With DFT (r2SCAN), we obtain for SrPd<sub>2</sub>Si<sub>2</sub> (I4/mmm) a net magnetization of 0.00 μB per atom.

With r2SCAN+rVV10, we obtain for BeThN<sub>2</sub> (Cmc2<sub>1</sub>) a theoretical density of 7.97 g cm⁻³ and a cohesive energy (E<sub>coh</sub>) of 6.54 eV per atom. Measurements on BeThN2 (hexagonal) find a density of 9.464 g/cm³ (X-ray density).

With DFT (r2SCAN), we obtain for NaLuF<sub>4</sub> (I4/mcm) a net magnetization of 0.00 μB per atom.

Calculations on CaCu<sub>2</sub>Ge<sub>2</sub> (I4/mmm) with DFT (r2SCAN) yield a cell volume per atom of 17.2 A^3/atom.

Calculations on Sn<sub>2</sub>SiSe<sub>4</sub> (Pc) with r2SCANh yield a calculated band gap of 1.43 eV.

Calculations on Lu2NiIr (Fm-3m) with DFT (r2SCAN) yield a lowest principal value of ρ<sub>e</sub>-ph at 300 K from the r2SCAN functional of 6.23 μΩ cm, a ratio of the largest to the smallest principal resistivity calculated with r2SCAN of 1, a phonon-limited resistivity at 77 K from the Ziman formula (r2SCAN) of 1.23 μΩ cm, a r2SCAN phonon-limited TCR at 300 K of 0.347 % per K, a Drude relaxation time at 300 K (r2SCAN) of 24.5 fs and a r2SCAN plasma frequency of 5.67 eV.

Calculations on RaAc<sub>3</sub> (Pm-3m) with anisotropic Eliashberg theory in PBEsol yield a superconducting critical temperature T<sub>c</sub> (anisotropic Migdal–Eliashberg) of 5.1 K.

Calculations on Pd<sub>2</sub>AuTl<sub>3</sub> (Cmmm) with r2SCAN+rVV10 yield an enthalpy of formation of -0.14 eV per atom.

Calculations on Al5C3N (P63mc) with DFT (r2SCAN) yield a bulk modulus B<sub>0</sub> of 176 GPa.

With DFT (r2SCAN), we obtain for Th<sub>2</sub>GeAs (P4/mmm) a cell volume per atom of 27.8 A^3/atom.

With hybrid DFT (HSE06), we obtain for PbSbF<sub>5</sub> (Imm2) a calculated min. direct gap of 4.07 eV.

With r2SCAN, averaged at 300 K, we obtain for PbThV2O8 (I-4m2) an average hole effective mass of 1.30 mₑ.